{"compound": "0.5 ML O(3-fold hollow)/Mo(110)-(2×1)", "system": "O atom (bonded to C, and to 2 Mo of the surface; O-C 1.29 Å, O-surface Mo 2.20 to 2.21 Å) of intact adsorbed Mo(CO)6, θ = 0.89 nm⁻²", "method": "PBEsol ΔSCF on r2SCAN+rVV10 geometries", "remark": "not checked against measurements; at best metastable, as a reacted form is lower", "core-level O 1s binding-energy shift (relative to O bonded to C in gaseous hexacarbonylmolybdenum, after adding the adsorbate-free surface's work function) [eV]": -2.81}
{"compound": "NiAl(110) surface (CsCl prototype) with one carbon adatom per simulation cell", "system": "periodic surface cell of 93 Å²", "method": "DFT-r2SCAN", "mean Al-C bond length between added atoms and the substrate [Å]": 2.13, "mean Ni-C bond length between added atoms and the substrate [Å]": 1.81}
{"compound": "In-Ga-Zn oxide (amorphous, 3:1:2 metal atomic ratio)", "system": "Ga atom (bonded to 4 O; 2.79 Å from the defect) at an O vacancy holding two H (charge 0; as two H on metals; the missing O was bonded to 2 In, 1 Ga and 1 Zn; nearest metals In at 2.1 Å, In at 2.1 Å, Ga at 2.3 Å, Zn at 2.8 Å and Ga at 3.3 Å)", "method": "DFT-r2SCAN", "remark": "such values missed their lab check; a learned potential made the glass; includes a lasting rearrangement of the glass", "quadrupole coupling C_Q of ⁷¹Ga [MHz]": -19.2, "field-gradient asymmetry η": 0.71}
{"compound": "low quartz (SiO2)", "system": "P_O, minimum-energy configuration at every charge state", "method": "DFT-r2SCAN", "remark": "the supercell may bias an open shell's anisotropy; not checked against measurements", "slope of the formation energy with tensile biaxial strain in the (001) plane (charge 0) [meV/%]": -110, "slope of the formation energy with tensile strain under uniaxial stress along [100] (charge 0, minimum over orientations) [meV/%]": -84, "slope of the formation energy with tensile strain under uniaxial stress along [100] (charge 0, maximum over orientations) [meV/%]": -26}
{"compound": "4H-SiC", "space_group": "P6_3mc", "system": "Pd_Si, at the h site of Si, total magnetic moment 0 μ_B for q = +2 and 1 μ_B for q = +1", "method": "HISS", "remark": "such values missed their lab check", "emission width at 0 K (electron capture at charge +2) [eV]": 0.36}
{"compound": "LiNbO3-type TaLiO3", "system": "Y_Ta", "method": "DFT-HSE06", "distance from the Y atom to its nearest neighbour, O (charge +4) [Å]": 2.09, "displacement of the Y atom from the lattice site (charge +4) [Å]": 0.32, "distance from the Y atom to its nearest neighbour, O (charge +3) [Å]": 2.08, "displacement of the Y atom from the lattice site (charge +3) [Å]": 0.13, "distance from the Y atom to its nearest neighbour, O (charge +2) [Å]": 2.09, "displacement of the Y atom from the lattice site (charge +2) [Å]": 0.10}
{"compound": "amorphous SiOC (9 at.% C, no H, modeled as Si42C10O64)", "system": "reaction Si-C + H2 → Si-H + H-C of one molecule with one Si-C bond, at one 1.98 Å bond picked for a low transition state and for a low product, with the attacked Si bonded to 3 O and 1 C, and the leaving C to 4 Si at angles of 108°, 108° and 120° to the bond, in the product", "method": "r2SCAN+rVV10", "remark": "the glass is a bond-switching model", "Bader charge of the attacked Si [e]": 3.12, "Bader charge of the leaving C [e]": -2.18, "Bader charge of the molecule's attacking H [e]": -0.66, "Bader charge of the transferred H [e]": 0.08}
{"compound": "Langmuir–Hinshelwood reaction PtF2* + H* → PtF* + HF* on the Si termination of PtSi(011) (axis convention b < a < c)", "method": "RPBE//rev-vdW-DF2", "remark": "this method puts whole depositions too far uphill", "reaction energy (each species adsorbed separately) [eV]": -0.54}